| formula | case | theory | remark | result |
|---|---|---|---|---|
| polar orthorhombic HfO2 (space group Pca2_1) with 12.5% of the cations replaced by Ta and 6.25% of the anions replaced by N | at zero stress, single quasirandom Hf28Ta4O60N4 supercell without domain walls, tensor axes: 1 long axis, 3 along P (P = 0 in fluorite) | DFT-PBEsol | not checked against measurements | piezoelectric constant d33 -1.2 pm/V; piezoelectric constant d31 -3.3 pm/V; piezoelectric constant d32 -1.9 pm/V; piezoelectric constant d15 -3.4 pm/V; piezoelectric constant d24 8.0 pm/V; piezoelectric constant d33,f of a clamped film (along c) -2.80 pm/V |
| the Σ7 (41-50) twin boundary in WC-type WC | - | RPBE | not checked against measurements | grain boundary energy 3.014 J/m² |
| silicon-doped P6₃mc ZnO with 1.39% substitution on the zinc sublattice (5.9×10²⁰ dopant atoms/cm³) | neutral dopants in a periodic supercell, undoped r2SCAN lattice parameters, without SOC | TASK on r2SCAN geometries | not checked against measurements | number of free electrons per dopant 2 |
| fluorosilicate glass (SiOF) with 7% F (modelled as Si36F8O68) | one H2O molecule, at one cell's bottleneck, in a ring of 7 Si and 7 O atoms, centred 2.08 Å from the nearest atom of the undisturbed glass, closest contact H to O 2.17 Å | PBE0-D3(BJ) on r2SCAN+rVV10 geometries | not checked against measurements; the glass is a bond-switching model; one of the path's saddles is unconfirmed, so the barrier may be too low | barrier to permeation (highest point of the easiest path through the glass, relative to the free gas) 0.14 eV; barrier to diffusion (highest point of the easiest path through the glass, relative to the lowest site) 0.64 eV |
| amorphous InGaZnO4 quenched at 270 K/ps | O atom (bonded to 2 In and 1 Ga; 3.62 Å from the defect) at an O vacancy holding one H (charge -1; as H on metal; the missing O was bonded to 2 In and 2 Ga; nearest metals Ga at 1.8 Å, Ga at 2.3 Å, In at 2.5 Å, Zn at 3.4 Å and In at 3.5 Å) | DFT-r2SCAN | not checked against measurements; a learned potential made the glass; the structure isn't a minimum in HSE06; it may ionize in a larger cell; metals trap two of the electrons, and in HSE06 such forms are almost never as stable as charge +1; includes a lasting rearrangement of the glass; without the cell's charged background, about 0.2 eV higher per unit of positive charge; with the core hole its sign may differ | initial-state O 1s binding-energy shift (relative to its element's mean in the defect-free film) -0.12 eV; initial-state O 1s binding-energy shift (relative to the same atom without the defect) -0.01 eV |
| gas-phase reaction SiH2(OH2) → SiH2 + H2O | - | PBE0-D3(BJ) | not checked against measurements | bond dissociation enthalpy at 298 K 68.3 kJ/mol; reaction entropy at 298 K and 1 bar 120 J/(mol K) |
| surface reaction H2* + Cl* → HCl* + H* on the Al-terminated Al3Ta(110) surface | - | optB88-vdW//rev-vdW-DF2 | not checked against measurements | reaction energy (each species adsorbed separately) 1.51 eV |
| amorphous In-Ga-Zn oxide (In:Ga:Zn = 3:1:2) | O atom (bonded to 3 In; 2.73 Å from the defect) at interstitial H (charge -1; as a hydroxyl; nearest metals Zn at 2.3 Å, In at 2.4 Å, In at 2.7 Å, In at 2.8 Å and In at 3.0 Å) | DFT-r2SCAN | such values missed their lab check; a learned potential made the glass; metals trap two of the electrons, and in HSE06 such forms are almost never as stable as charge +1; includes a lasting rearrangement of the glass | quadrupole coupling C_Q of ¹⁷O 5.08 MHz; field-gradient asymmetry η 0.47 |